[HSEsol] K2NiCl4 (P4/mmm), in the K2PtCl4 lattice: calculated smallest direct gap = 3.390 eV
[DFT (PBEsol)] KRbSrCd2S4 (Cm): transverse speed of sound in a polycrystal = 1.870 km/s, elastic Debye temperature = 205.9 K
[r2SCAN+SOC] AuCuGa2Te4 (I-42m): formation energy = -0.28 eV per atom
[rev-vdW-DF2] hexagonal close-packed Lu, +1% (11-20) biaxial strain: density of states within about 0.2 eV of the Fermi level = 1.700 states/eV per atom, mean Fermi velocity = 2.927 10⁵ m/s, energy relative to the unstrained cell = -1.771 meV/atom, mean in-plane stress, positive in tension = 0.976 GPa
[SevenNet-0 (machine-learned potential)] SrClBr (R-3m): volume = 32.1 Å³ per atom
[PET-OMAD-S (machine-learned potential)] CsTe (Pbam): volume = 42.5 Å³ per atom
[hybrid DFT (HSE06)] InGa4P2As3 (R3m), +1.2% (0001) biaxial strain (remark: without LO-TO splitting): highest zone-center phonon frequency = 374 cm⁻¹
[DD-RSH-CAM] In4P3As (P3m1), uniaxially strained by +1.6% along [0001]: calculated smallest direct gap = 0.923 eV
[DFT (PBEsol)] Ti2Ge (P63/mmc), in the Ti2Sn lattice: density of states within about 0.2 eV of the Fermi level = 0.682 states/eV per atom, largest spin moment on one atom = 0.000 μB
[DFT (r2SCAN)] Na8Se3O (Pm-3m) (remark: doubtful): hole mass (harmonic mean over directions) = 1.389 m_e
[HISS+SOC] Cd2Zn2S3Te (R3m), -3% (0001) biaxial strain, out-of-plane dimension fixed: calculated band gap = 0.42 eV
[mTASK] SnSi5 (P2/m): calculated band gap = 0.55 eV
[MS1] MoSiC2 (P3m1): volume = 11.5 Å³ per atom
[rVV10] PtSn2S5Se (P3m1): elastic constant C33 = 32.25 GPa, elastic constant C44 = 12.11 GPa, Poisson's ratio (Hill average) = 0.269
[MACE-MPA-0 (machine-learned potential)] Mo2SiGe3 (C2): volume = 14.9 Å³ per atom
[DFT (PBEsol)] Ca2RhPt3 (R-3m), strained +6.75% in shear between [1-100] and [0001]: lowest optical phonon at the zone centre (negative if imaginary) = 75.21 cm⁻¹
[DFT (r2SCAN)] wolframite-type MgWO4, strained +3.38% in shear between [100] and [010]: mean distance to the nearest neighbour = 1.867 Å, shortest distance from O to its first shell of neighbours = 1.783 Å, longest distance from O to its first shell of neighbours = 2.189 Å
[hybrid DFT (HSE06)] Ba2RuZnO6 (Fm-3m) (remark: not the ground state; doubtful: the run may have ended in a false, metastable or unconverged electronic or spin state): calculated band gap = 0.00 eV
[DFT (r2SCAN)] Cd7Se3Te4 (R3m): mean electron effective mass = 0.09 electron masses
[DFT (r2SCAN)] Ir2ZnGa (Fm-3m): volume = 13.6 Å³ per atom
[hybrid DFT (HSE06)] SrPdCd4 (P-6m2), in the SrPdAg4 lattice: calculated band gap = 0.00 eV
[PET-OMat-S (machine-learned potential)] Pt9Al2Ga (P-3m1) (remark: without LO-TO splitting): highest zone-center phonon frequency = 238 cm⁻¹
[HSEsol] In5SnSb3Te (P1), -3.6% uniaxial deformation along [010], cell otherwise fixed: calculated smallest direct gap = 0.266 eV
[DFT (PBEsol)] CsCaI3 (Cmcm), on the lattice of CsPbI3: static dielectric constant = 7.6